Relaxed structures from a DFT study of these cases:
- hydridodimethylaluminium adsorbed on a full inhibitor layer of butanethiol (bound by BuSH → C4H9S* + ½ H2; 5.6 per nm²) on bare TiN(100)
- the reaction [C4H9S]* + AlHMe2 → Me* + [C4H9S]AlHMe (AlHMe2 = hydridodimethylaluminium) at a full inhibitor layer of butanethiol (bound by BuSH → C4H9S* + ½ H2; 5.6 per nm²) on bare TiN(100)
- the reaction AlHMe2 → C2H6Al* + H* (by C-H scission, on the surface's metal atoms; AlHMe2 = hydridodimethylaluminium) at a full inhibitor layer of butanethiol (bound by BuSH → C4H9S* + ½ H2; 5.6 per nm²) on bare TiN(100)
- hydridodimethylaluminium adsorbed on a full inhibitor layer of butanethiol (bound by BuSH → C4H9S* + ½ H2; 5.6 per nm²), less one molecule per cell, on bare TiN(100)
- the reaction AlHMe2 → C2H6Al* + H* (by C-H scission, on the surface's metal atoms; AlHMe2 = hydridodimethylaluminium) at a full inhibitor layer of butanethiol (bound by BuSH → C4H9S* + ½ H2; 5.6 per nm²), less one molecule per cell, on bare TiN(100)
- the reaction [C4H9S]* + AlHMe2 → Me* + [C4H9S]AlHMe (AlHMe2 = hydridodimethylaluminium) at a full inhibitor layer of butanethiol (bound by BuSH → C4H9S* + ½ H2; 5.6 per nm²), less one molecule per cell, on bare TiN(100)

They can include metastable forms and reference structures, such as a clean host or a free molecule. Learned potentials proposed many of the starting structures, and made any amorphous part.

A slab (AlC38H88N80S9Ti80), relaxed in r2SCAN+rVV10 with the first 80 atoms held:
296
Lattice="13.3585 0 0 0 13.3585 0 0 0 30" pbc="T T F"
N 0 0 6
N 6.679 0 6
Ti 4.676 0.668 6
Ti 11.355 0.668 6
N 2.672 1.336 6
N 9.351 1.336 6
Ti 0.668 2.004 6
Ti 7.347 2.004 6
N 5.343 2.672 6
N 12.023 2.672 6
Ti 3.34 3.34 6
Ti 10.019 3.34 6
N 1.336 4.008 6
N 8.015 4.008 6
Ti 6.011 4.676 6
Ti 12.691 4.676 6
N 4.008 5.343 6
N 10.687 5.343 6
Ti 2.004 6.011 6
Ti 8.683 6.011 6
N 0 6.679 6
N 6.679 6.679 6
Ti 4.676 7.347 6
Ti 11.355 7.347 6
N 2.672 8.015 6
N 9.351 8.015 6
Ti 0.668 8.683 6
Ti 7.347 8.683 6
N 5.343 9.351 6
N 12.023 9.351 6
Ti 3.34 10.019 6
Ti 10.019 10.019 6
N 1.336 10.687 6
N 8.015 10.687 6
Ti 6.011 11.355 6
Ti 12.691 11.355 6
N 4.008 12.023 6
N 10.687 12.023 6
Ti 2.004 12.691 6
Ti 8.683 12.691 6
Ti 0 0 8.112
Ti 6.679 0 8.112
N 4.676 0.668 8.112
N 11.355 0.668 8.112
Ti 2.672 1.336 8.112
Ti 9.351 1.336 8.112
N 0.668 2.004 8.112
N 7.347 2.004 8.112
Ti 5.343 2.672 8.112
Ti 12.023 2.672 8.112
N 3.34 3.34 8.112
N 10.019 3.34 8.112
Ti 1.336 4.008 8.112
Ti 8.015 4.008 8.112
N 6.011 4.676 8.112
N 12.691 4.676 8.112
Ti 4.008 5.343 8.112
Ti 10.687 5.343 8.112
N 2.004 6.011 8.112
N 8.683 6.011 8.112
Ti 0 6.679 8.112
Ti 6.679 6.679 8.112
N 4.676 7.347 8.112
N 11.355 7.347 8.112
Ti 2.672 8.015 8.112
Ti 9.351 8.015 8.112
N 0.668 8.683 8.112
N 7.347 8.683 8.112
Ti 5.343 9.351 8.112
Ti 12.023 9.351 8.112
N 3.34 10.019 8.112
N 10.019 10.019 8.112
Ti 1.336 10.687 8.112
Ti 8.015 10.687 8.112
N 6.011 11.355 8.112
N 12.691 11.355 8.112
Ti 4.008 12.023 8.112
Ti 10.687 12.023 8.112
N 2.004 12.691 8.112
N 8.683 12.691 8.112
Ti 4.695 0.655 10.211
Ti 11.374 0.672 10.218
N 2.677 1.336 10.232
Ti 0.652 1.997 10.208
Ti 7.363 2.022 10.24
Ti 10.024 3.321 10.246
Ti 5.996 4.662 10.243
Ti 12.7 4.685 10.221
N 10.681 5.347 10.239
Ti 1.981 6.005 10.239
Ti 8.664 6.025 10.209
Ti 4.681 7.335 10.238
Ti 11.338 7.373 10.22
Ti 0.678 8.689 10.223
Ti 7.329 8.678 10.235
Ti 3.331 10 10.23
Ti 10.024 10.033 10.22
Ti 12.677 11.345 10.23
Ti 6.027 11.357 10.221
Ti 2.018 12.666 10.201
Ti 8.675 12.699 10.243
N 6.685 0.012 10.267
N 9.362 1.331 10.279
N 5.342 2.666 10.272
N 12.026 2.68 10.26
Ti 3.338 3.361 10.254
N 1.329 4.001 10.273
N 8.016 4.015 10.277
N 3.993 5.346 10.281
N 6.672 6.668 10.273
N 13.344 6.692 10.265
N 2.673 7.998 10.273
N 9.337 8.032 10.262
N 5.335 9.352 10.269
N 12.025 9.351 10.264
N 1.33 10.685 10.264
N 8.02 10.683 10.269
N 4.019 12.004 10.256
N 10.683 12.036 10.268
N 0.012 13.342 10.261
N 4.623 0.619 12.244
N 11.446 0.694 12.248
Ti 2.691 1.333 12.211
N 0.713 1.936 12.241
Ti 10.678 5.348 12.221
N 8.725 6.056 12.239
N 2.079 12.698 12.222
N 7.421 2.039 12.297
N 5.94 4.641 12.309
N 12.651 4.743 12.288
N 1.908 5.981 12.295
N 11.276 7.341 12.278
N 4.725 7.371 12.275
N 0.718 8.71 12.263
N 7.276 8.652 12.294
N 3.273 9.979 12.291
N 10.075 10.058 12.253
N 12.631 11.329 12.298
N 6.072 11.385 12.253
N 8.618 12.667 12.295
Ti 6.668 0.039 12.366
Ti 9.391 1.336 12.389
Ti 5.345 2.665 12.384
Ti 12.065 2.667 12.374
N 3.325 3.327 12.444
N 10.036 3.346 12.422
Ti 1.277 4 12.365
Ti 8.024 4.024 12.393
Ti 3.971 5.335 12.4
Ti 6.692 6.645 12.379
Ti 13.324 6.723 12.367
Ti 2.684 7.981 12.372
Ti 9.327 8.06 12.368
Ti 12.032 9.339 12.376
Ti 5.336 9.366 12.378
Ti 1.332 10.708 12.371
Ti 8.024 10.68 12.374
Ti 4.032 11.979 12.355
Ti 10.682 12.054 12.378
Ti 0.034 13.318 12.367
S 10.273 0.116 14.495
S 6.056 1.463 14.525
S 13.32 3.001 14.535
S 7.676 5.411 14.542
S 3.582 6.696 14.534
S 12.915 8.163 14.543
S 8.921 9.489 14.509
S 4.928 10.784 14.509
S 0.974 12.172 14.493
H 3.914 0.377 14.72
H 12.022 4.978 14.928
H 1.371 5.927 15.128
H 8.052 12.726 15.097
H 5.531 4.56 15.226
H 10.71 7.425 15.232
H 6.745 8.679 15.179
H 2.755 9.944 15.159
H 12.153 11.43 15.209
H 10.401 3.184 15.253
C 4.586 0.89 15.421
H 3.521 2.764 15.41
C 12.306 4.119 15.549
C 8.984 12.913 15.642
C 6.483 4.733 15.74
C 2.32 6.027 15.667
C 11.665 7.592 15.742
C 7.7 8.84 15.691
C 3.707 10.108 15.677
C 13.11 11.607 15.712
H 2.642 5.024 15.965
H 8.064 7.861 16.012
H 4.078 9.127 15.987
H 4.916 0.127 16.13
C 3.849 2.01 16.139
C 11.072 3.404 16.09
H 6.862 3.758 16.058
H 12.01 6.632 16.128
H 0.102 10.644 16.091
H 9.313 11.957 16.057
H 1.962 0.976 16.202
H 8.417 1.522 16.275
H 12.616 0.217 16.415
H 12.937 4.497 16.358
H 11.376 2.431 16.492
H 1.807 7.913 16.538
H 11.071 9.503 16.533
H 7.096 10.723 16.532
H 3.031 11.948 16.545
H 5.916 6.625 16.583
C 8.781 0.594 16.731
H 4.533 2.516 16.828
H 10.102 5.197 16.807
C 12.953 12.62 16.837
C 2.643 1.471 16.901
C 6.29 5.657 16.932
C 2.166 6.937 16.878
C 11.502 8.566 16.9
C 7.531 9.779 16.877
C 3.522 11.028 16.875
H 1.448 3.283 16.95
H 9.747 0.828 17.192
C 10.322 4.186 17.168
H 9.349 3.706 17.321
H 3.153 7.103 17.326
H 12.493 8.808 17.303
H 8.518 10.019 17.29
H 4.507 11.315 17.265
H 0.572 12.805 17.297
H 7.261 5.842 17.409
H 11.007 11.937 17.444
H 6.855 13.224 17.356
H 4.344 4.928 17.48
H 0.226 6.253 17.497
H 2.977 0.704 17.608
C 1.887 2.56 17.641
H 9.642 7.752 17.619
H 5.672 8.946 17.567
H 1.728 10.095 17.606
C 7.812 0.143 17.815
C 1.22 6.383 17.938
C 11.978 12.148 17.908
C 5.32 5.076 17.957
C 10.637 7.988 18.015
C 6.662 9.18 17.977
C 2.713 10.382 17.993
H 1.05 2.149 18.222
H 1.554 5.385 18.243
H 2.566 3.142 18.283
H 5.666 4.081 18.259
H 11.067 7.035 18.342
H 7.09 8.222 18.294
H 3.201 9.449 18.297
H 12.33 11.196 18.321
H 8.198 12.591 18.289
H 7.151 2.116 18.411
H 12.035 4.736 18.408
C 11.065 4.238 18.498
H 11.471 0.766 18.638
C 7.597 1.225 18.863
H 11.251 3.229 18.876
H 4.813 6.954 18.924
H 0.748 8.273 18.897
H 10.098 9.889 18.92
H 6.091 11.062 18.898
H 2.007 12.207 18.944
C 11.811 13.161 19.031
C 5.162 5.954 19.192
C 1.113 7.279 19.165
C 10.514 8.921 19.212
C 6.518 10.098 19.183
C 2.545 11.292 19.202
H 8.549 1.523 19.312
H 10.493 4.776 19.256
H 4.442 1.36 19.427
H 12.757 13.335 19.548
H 2.088 7.406 19.643
H 7.491 10.294 19.641
H 3.517 11.588 19.607
H 6.934 0.896 19.665
H 6.115 6.07 19.715
H 11.492 9.109 19.662
H 11.079 12.828 19.77
H 4.444 5.527 19.897
H 0.432 6.856 19.907
H 5.873 9.658 19.946
H 9.867 8.499 19.984
H 1.988 10.8 20.002
H 4.726 2.933 20.175
C 4.167 1.999 20.272
H 1.326 0.934 20.415
Al 2.231 2.245 20.401
H 0.451 4.102 20.407
H 2.043 4.814 20.683
C 1.415 3.947 20.903
H 4.543 1.492 21.167
H 1.211 3.969 21.98

A slab (AlC38H88N80S9Ti80), relaxed in r2SCAN+rVV10 with the first 80 atoms held:
296
Lattice="13.3585 0 0 0 13.3585 0 0 0 30" pbc="T T F"
N 0 0 6
N 6.679 0 6
Ti 4.676 0.668 6
Ti 11.355 0.668 6
N 2.672 1.336 6
N 9.351 1.336 6
Ti 0.668 2.004 6
Ti 7.347 2.004 6
N 5.343 2.672 6
N 12.023 2.672 6
Ti 3.34 3.34 6
Ti 10.019 3.34 6
N 1.336 4.008 6
N 8.015 4.008 6
Ti 6.011 4.676 6
Ti 12.691 4.676 6
N 4.008 5.343 6
N 10.687 5.343 6
Ti 2.004 6.011 6
Ti 8.683 6.011 6
N 0 6.679 6
N 6.679 6.679 6
Ti 4.676 7.347 6
Ti 11.355 7.347 6
N 2.672 8.015 6
N 9.351 8.015 6
Ti 0.668 8.683 6
Ti 7.347 8.683 6
N 5.343 9.351 6
N 12.023 9.351 6
Ti 3.34 10.019 6
Ti 10.019 10.019 6
N 1.336 10.687 6
N 8.015 10.687 6
Ti 6.011 11.355 6
Ti 12.691 11.355 6
N 4.008 12.023 6
N 10.687 12.023 6
Ti 2.004 12.691 6
Ti 8.683 12.691 6
Ti 0 0 8.112
Ti 6.679 0 8.112
N 4.676 0.668 8.112
N 11.355 0.668 8.112
Ti 2.672 1.336 8.112
Ti 9.351 1.336 8.112
N 0.668 2.004 8.112
N 7.347 2.004 8.112
Ti 5.343 2.672 8.112
Ti 12.023 2.672 8.112
N 3.34 3.34 8.112
N 10.019 3.34 8.112
Ti 1.336 4.008 8.112
Ti 8.015 4.008 8.112
N 6.011 4.676 8.112
N 12.691 4.676 8.112
Ti 4.008 5.343 8.112
Ti 10.687 5.343 8.112
N 2.004 6.011 8.112
N 8.683 6.011 8.112
Ti 0 6.679 8.112
Ti 6.679 6.679 8.112
N 4.676 7.347 8.112
N 11.355 7.347 8.112
Ti 2.672 8.015 8.112
Ti 9.351 8.015 8.112
N 0.668 8.683 8.112
N 7.347 8.683 8.112
Ti 5.343 9.351 8.112
Ti 12.023 9.351 8.112
N 3.34 10.019 8.112
N 10.019 10.019 8.112
Ti 1.336 10.687 8.112
Ti 8.015 10.687 8.112
N 6.011 11.355 8.112
N 12.691 11.355 8.112
Ti 4.008 12.023 8.112
Ti 10.687 12.023 8.112
N 2.004 12.691 8.112
N 8.683 12.691 8.112
Ti 4.676 0.647 10.232
Ti 11.392 0.663 10.247
N 2.671 1.337 10.245
Ti 0.64 1.967 10.237
Ti 7.355 2.012 10.229
Ti 3.358 3.346 10.235
Ti 10.018 3.309 10.246
N 1.335 3.997 10.238
Ti 6.002 4.661 10.235
Ti 12.691 4.681 10.212
N 10.68 5.34 10.236
Ti 1.992 6.025 10.209
Ti 8.674 6.022 10.211
N 13.347 6.689 10.248
Ti 4.691 7.341 10.23
Ti 11.343 7.363 10.214
Ti 0.673 8.694 10.225
Ti 7.332 8.677 10.23
Ti 3.329 10.009 10.234
Ti 10.033 10.032 10.227
Ti 6.025 11.357 10.225
Ti 12.689 11.377 10.247
Ti 1.993 12.691 10.237
Ti 8.677 12.696 10.243
N 6.681 0.006 10.263
N 9.364 1.325 10.286
N 5.347 2.658 10.273
N 12.02 2.676 10.252
N 8.017 4.012 10.268
N 4.001 5.345 10.262
N 6.678 6.667 10.267
N 2.676 8.007 10.267
N 9.342 8.029 10.257
N 5.336 9.355 10.263
N 12.03 9.356 10.272
N 1.33 10.691 10.257
N 8.022 10.68 10.27
N 4.006 12.009 10.275
N 10.684 12.033 10.269
N 0.009 13.349 10.275
Ti 1.321 4.023 12.218
Ti 10.689 5.348 12.225
N 8.732 6.047 12.245
N 4.625 0.625 12.293
N 11.428 0.687 12.267
Ti 2.676 1.356 12.262
N 0.682 2.004 12.342
N 7.413 2.037 12.262
N 5.945 4.638 12.294
N 12.701 4.706 12.292
N 1.922 5.982 12.254
N 11.281 7.33 12.262
N 4.729 7.37 12.276
N 7.281 8.647 12.285
N 0.718 8.703 12.272
N 3.277 9.975 12.284
N 10.081 10.049 12.261
N 6.067 11.381 12.266
N 12.639 11.352 12.319
N 2.041 12.714 12.291
N 8.62 12.658 12.294
Ti 6.675 0.018 12.382
Ti 9.361 1.312 12.394
Ti 5.358 2.64 12.36
Ti 12.011 2.687 12.356
N 3.344 3.349 12.366
N 10.008 3.344 12.386
Ti 8.027 4.024 12.379
Ti 4.002 5.339 12.367
Ti 6.701 6.644 12.369
Ti 13.34 6.695 12.355
Ti 2.679 7.971 12.359
Ti 9.335 8.044 12.365
Ti 12.031 9.303 12.363
Ti 5.336 9.356 12.376
Ti 1.331 10.691 12.363
Ti 8.032 10.666 12.365
Ti 4.037 11.981 12.368
Ti 10.694 12.051 12.384
Ti 0.049 13.329 12.71
H 13.044 0.678 14.391
S 10.25 0.004 14.544
H 2.585 1.122 14.532
S 6.382 1.341 14.536
H 2.597 2.917 14.513
S 7.631 5.374 14.532
S 3.559 6.601 14.508
S 12.929 7.915 14.515
S 8.952 9.375 14.513
S 4.958 10.669 14.526
S 1.029 11.793 14.596
S 12.14 3.441 14.845
C 2.231 2.039 15.043
H 1.393 5.641 15.01
H 5.457 4.505 15.102
H 10.745 7.01 15.057
H 12.165 10.976 15.078
H 6.786 8.516 15.151
H 2.827 9.735 15.174
H 8.076 12.521 15.197
H 4.356 0.294 15.336
Al 0.314 1.828 15.464
H 9.859 3.145 15.52
C 2.328 5.778 15.568
C 11.688 7.142 15.605
C 6.379 4.695 15.664
C 7.737 8.672 15.673
C 3.78 9.905 15.686
C 13.084 11.096 15.665
C 9.041 12.643 15.7
C 5.319 0.552 15.783
H 2.72 4.786 15.817
H 12.066 6.149 15.86
H 0.063 10.094 15.935
H 9.407 11.644 15.945
H 2.776 2.016 15.992
C 10.81 3.002 16.041
H 6.751 3.729 16.009
H 8.111 7.688 15.963
H 4.182 8.924 15.952
H 5.792 12.963 16.055
H 10.902 1.947 16.287
H 5.634 6.542 16.465
H 11.018 8.946 16.534
H 1.619 7.537 16.563
H 7.092 10.51 16.566
H 3.15 11.728 16.621
H 12.377 12.889 16.596
H 8.424 1.083 16.704
H 4.697 2.395 16.688
C 6.117 5.632 16.833
C 2.081 6.582 16.835
C 11.478 8.002 16.844
C 7.556 9.572 16.885
C 3.588 10.771 16.92
C 12.843 11.948 16.897
C 8.904 0.132 16.959
C 5.139 1.444 17
H 10.634 4.9 16.991
H 9.904 0.374 17.335
C 10.947 3.892 17.266
H 7.074 5.939 17.265
H 3.045 6.819 17.299
H 12.459 8.254 17.262
H 8.544 9.829 17.284
C 0.193 1.68 17.427
H 6.122 1.693 17.416
H 0.241 5.61 17.374
H 4.566 10.995 17.36
H 0.448 12.201 17.35
H 8.225 3.161 17.525
H 12.005 3.95 17.535
H 4.282 4.728 17.504
H 9.668 7.039 17.513
H 1.722 9.888 17.527
H 10.999 11.014 17.499
H 3.331 0.467 17.626
H 5.734 8.673 17.59
H 7.14 12.498 17.696
H 0.9 0.939 17.807
H 0.539 2.655 17.797
C 1.205 5.846 17.84
H 12.585 1.482 17.892
C 5.264 4.985 17.918
C 10.632 7.35 17.934
C 11.971 11.262 17.941
C 6.725 8.923 17.985
C 2.701 10.108 17.969
C 4.274 0.798 18.076
H 1.668 4.881 18.085
C 8.132 12.778 18.064
H 5.723 4.036 18.215
H 8.478 4.758 18.226
H 3.13 9.137 18.246
H 12.429 10.309 18.222
H 11.128 6.436 18.276
H 7.186 7.969 18.265
H 8.642 11.838 18.297
C 8.662 3.691 18.374
H 4.766 13.248 18.441
C 10.155 3.432 18.489
H 10.347 2.368 18.67
H 9.921 9.196 18.841
H 3.439 2.622 18.898
H 4.649 6.831 18.892
H 0.526 7.615 18.899
H 6.108 10.748 18.994
H 2.096 11.938 18.968
H 11.277 13.056 18.952
C 5.093 5.865 19.148
C 0.986 6.647 19.117
C 10.406 8.262 19.134
H 7.421 1.156 19.155
C 3.979 1.734 19.239
C 6.578 9.79 19.228
C 2.526 10.964 19.216
C 11.77 12.111 19.189
C 7.988 0.241 19.336
H 8.127 3.381 19.274
H 10.542 3.962 19.365
H 6.06 6.067 19.618
H 1.937 6.844 19.62
H 11.355 8.521 19.611
H 8.964 0.531 19.733
H 4.901 2.072 19.72
H 7.552 10.005 19.676
H 3.487 11.145 19.704
H 12.728 12.352 19.656
H 0.338 6.118 19.819
H 4.453 5.388 19.893
H 9.777 7.779 19.885
H 1.867 10.483 19.943
H 11.156 11.591 19.928
H 3.365 1.244 19.998
H 5.966 9.294 19.984
H 7.467 13.034 20.112

A slab (AlC38H88N80S9Ti80), relaxed in r2SCAN+rVV10 with the first 80 atoms held:
296
Lattice="13.3585 0 0 0 13.3585 0 0 0 30" pbc="T T F"
N 0 0 6
N 6.679 0 6
Ti 4.676 0.668 6
Ti 11.355 0.668 6
N 2.672 1.336 6
N 9.351 1.336 6
Ti 0.668 2.004 6
Ti 7.347 2.004 6
N 5.343 2.672 6
N 12.023 2.672 6
Ti 3.34 3.34 6
Ti 10.019 3.34 6
N 1.336 4.008 6
N 8.015 4.008 6
Ti 6.011 4.676 6
Ti 12.691 4.676 6
N 4.008 5.343 6
N 10.687 5.343 6
Ti 2.004 6.011 6
Ti 8.683 6.011 6
N 0 6.679 6
N 6.679 6.679 6
Ti 4.676 7.347 6
Ti 11.355 7.347 6
N 2.672 8.015 6
N 9.351 8.015 6
Ti 0.668 8.683 6
Ti 7.347 8.683 6
N 5.343 9.351 6
N 12.023 9.351 6
Ti 3.34 10.019 6
Ti 10.019 10.019 6
N 1.336 10.687 6
N 8.015 10.687 6
Ti 6.011 11.355 6
Ti 12.691 11.355 6
N 4.008 12.023 6
N 10.687 12.023 6
Ti 2.004 12.691 6
Ti 8.683 12.691 6
Ti 0 0 8.112
Ti 6.679 0 8.112
N 4.676 0.668 8.112
N 11.355 0.668 8.112
Ti 2.672 1.336 8.112
Ti 9.351 1.336 8.112
N 0.668 2.004 8.112
N 7.347 2.004 8.112
Ti 5.343 2.672 8.112
Ti 12.023 2.672 8.112
N 3.34 3.34 8.112
N 10.019 3.34 8.112
Ti 1.336 4.008 8.112
Ti 8.015 4.008 8.112
N 6.011 4.676 8.112
N 12.691 4.676 8.112
Ti 4.008 5.343 8.112
Ti 10.687 5.343 8.112
N 2.004 6.011 8.112
N 8.683 6.011 8.112
Ti 0 6.679 8.112
Ti 6.679 6.679 8.112
N 4.676 7.347 8.112
N 11.355 7.347 8.112
Ti 2.672 8.015 8.112
Ti 9.351 8.015 8.112
N 0.668 8.683 8.112
N 7.347 8.683 8.112
Ti 5.343 9.351 8.112
Ti 12.023 9.351 8.112
N 3.34 10.019 8.112
N 10.019 10.019 8.112
Ti 1.336 10.687 8.112
Ti 8.015 10.687 8.112
N 6.011 11.355 8.112
N 12.691 11.355 8.112
Ti 4.008 12.023 8.112
Ti 10.687 12.023 8.112
N 2.004 12.691 8.112
N 8.683 12.691 8.112
N 0.001 -0.001 10.232
Ti 4.641 0.659 10.23
Ti 11.361 0.677 10.215
N 2.671 1.335 10.243
Ti 0.674 1.987 10.226
Ti 7.363 2.005 10.24
Ti 10.026 3.324 10.241
N 1.337 4.005 10.24
Ti 6.001 4.668 10.226
Ti 12.691 4.689 10.208
N 10.684 5.343 10.241
Ti 1.991 6.014 10.214
Ti 8.681 6.02 10.211
N 13.355 6.684 10.24
Ti 4.684 7.327 10.229
Ti 11.367 7.346 10.226
N 2.674 8.007 10.246
Ti 0.665 8.68 10.213
Ti 7.336 8.668 10.23
N 12.02 9.359 10.238
Ti 3.312 10.02 10.225
Ti 10.009 10.033 10.21
N 1.327 10.688 10.247
Ti 6.026 11.351 10.234
Ti 12.711 11.37 10.228
Ti 2.01 12.697 10.241
Ti 8.682 12.688 10.227
N 6.674 0.003 10.273
N 9.359 1.33 10.28
N 5.346 2.659 10.274
N 12.029 2.678 10.256
Ti 3.347 3.33 10.252
N 8.021 4.01 10.267
N 3.999 5.336 10.258
N 6.678 6.665 10.272
N 9.353 8.023 10.26
N 5.335 9.342 10.262
N 8.014 10.675 10.271
N 4.01 12.006 10.273
N 10.69 12.032 10.262
N 11.403 0.701 12.243
Ti 1.325 4.037 12.234
Ti 10.698 5.356 12.237
N 8.737 6.053 12.244
Ti 12.026 9.358 12.229
N 10.072 10.057 12.246
N 4.602 0.619 12.328
N 0.67 2.02 12.302
N 7.397 2.035 12.289
Ti 5.381 2.739 12.308
N 5.975 4.642 12.293
N 12.686 4.697 12.272
N 1.976 6.002 12.283
Ti 6.692 6.615 12.35
N 4.692 7.355 12.324
Ti 2.657 8.012 12.255
N 7.293 8.64 12.291
N 0.653 8.682 12.284
N 3.277 9.972 12.288
N 6.059 11.37 12.268
N 12.671 11.355 12.336
Ti 3.97 11.874 12.318
N 8.632 12.648 12.302
N 2.005 12.673 12.321
Ti 13.351 13.339 12.319
Ti 9.397 1.321 12.395
Ti 12.017 2.693 12.381
N 3.329 3.34 12.391
N 10.033 3.344 12.409
Ti 8.063 4.008 12.404
N 11.351 7.359 12.367
Ti 9.347 8.035 12.373
Ti 5.362 9.317 12.396
Ti 8.034 10.625 12.378
Ti 10.667 12.051 12.379
Ti 6.776 13.329 12.373
Ti 3.986 5.365 12.468
Ti 13.355 6.682 12.482
Ti 1.29 10.664 12.512
Ti 2.568 1.366 12.596
H 4.76 0.749 13.351
H 13.31 0.021 14.208
S 9.037 9.286 14.535
S 10.296 13.309 14.545
S 6.46 1.128 14.614
C 2.567 1.255 14.619
S 7.872 5.193 14.575
S 5.135 10.45 14.568
S 4.011 6.04 14.739
S 0.25 6.649 14.812
H 12.165 10.64 14.805
S 1.234 10.742 14.847
S 12.628 2.951 14.851
H 2.857 0.251 14.971
H 11.348 7.468 15.132
Al 0.68 1.124 15.231
H 3.129 2.011 15.175
H 6.943 8.297 15.219
H 8.145 12.427 15.212
H 3.261 9.117 15.309
H 5.921 4.074 15.429
H 2.181 4.588 15.359
H 11.458 5.719 15.378
C 12.942 10.321 15.513
H 4.632 13.183 15.54
C 11.955 6.676 15.582
H 12.908 9.233 15.609
C 7.898 8.494 15.718
C 9.114 12.552 15.704
H 10.442 3.274 15.761
C 3.109 4.909 15.844
C 4.19 9.46 15.77
C 5.564 0.23 15.931
C 6.894 4.334 15.852
H 9.495 11.554 15.917
H 3.724 4.02 16.021
H 8.335 7.527 15.971
H 4.783 8.57 15.998
C 11.333 2.77 16.147
H 7.409 3.398 16.08
H 11.108 1.707 16.217
H 6.177 12.727 16.201
H 7.162 10.262 16.689
H 3.355 11.176 16.74
H 12.589 12.087 16.656
H 8.484 0.955 16.765
H 4.716 1.991 16.818
H 6.158 6.091 16.83
H 2.23 6.532 16.921
C 12.752 11.025 16.851
C 8.996 0.011 16.984
C 7.714 9.355 16.958
C 3.889 10.263 17.022
C 5.302 1.119 17.131
C 6.741 5.201 17.09
C 2.791 5.62 17.149
C 12.083 6.891 17.081
H 10.681 10.513 17.148
C 0.66 0.754 17.168
H 10.002 0.274 17.328
H 12.668 7.797 17.268
H 8.698 9.682 17.312
H 11.797 4.422 17.435
H 7.73 5.555 17.405
H 10.086 6.169 17.4
H 10.228 7.911 17.424
H 0.327 10.955 17.421
H 1.203 13.185 17.366
H 6.251 1.512 17.51
C 11.794 3.333 17.483
H 12.67 6.078 17.517
H 2.119 9.161 17.517
H 4.827 10.579 17.494
H 1.227 1.563 17.646
H 1.055 4.457 17.576
H 3.724 5.935 17.631
H 13.051 0.686 17.67
H 12.824 3.022 17.656
C 11.618 10.489 17.713
H 8.977 3.001 17.755
C 10.72 6.991 17.755
H 6.014 8.308 17.778
H 7.288 12.322 17.791
H 3.609 0.011 17.853
H 5.09 4.117 17.955
H 11.803 9.441 17.953
C 3.042 9.481 18.019
C 1.977 4.746 18.09
C 7.013 8.622 18.097
C 8.29 12.622 18.11
C 4.562 0.384 18.244
H 2.519 3.813 18.289
C 6.083 4.468 18.254
H 7.563 7.701 18.317
H 3.565 8.561 18.309
H 8.828 11.691 18.306
H 6.662 3.569 18.488
H 5.137 12.858 18.542
C 9.508 3.37 18.635
H 9.472 4.461 18.61
H 10.965 1.782 18.724
C 10.947 2.876 18.67
H 11.258 12.331 18.809
H 2.18 11.22 18.984
C 11.483 11.28 19.008
H 7.638 0.998 19.24
H 3.702 2.134 19.191
H 1.113 6.381 19.219
H 6.357 10.388 19.184
H 5.391 6.24 19.302
C 10.813 6.961 19.274
C 2.709 10.303 19.257
C 8.193 0.07 19.396
C 1.651 5.446 19.402
C 6.909 9.462 19.363
C 4.307 1.265 19.459
H 8.955 3.041 19.516
C 5.97 5.334 19.501
H 11.429 3.231 19.587
H 11.26 6.023 19.617
H 11.44 7.776 19.646
H 10.69 10.882 19.645
H 12.416 11.248 19.577
H 9.83 7.055 19.741
H 7.902 9.738 19.731
H 9.185 0.338 19.768
H 6.958 5.648 19.849
H 3.62 10.598 19.787
H 5.245 1.634 19.882
H 2.564 5.695 19.949
H 2.081 9.747 19.956
H 1.032 4.823 20.05
H 3.776 0.72 20.242
H 6.397 8.917 20.159
H 7.683 12.864 20.179
H 5.482 4.797 20.317
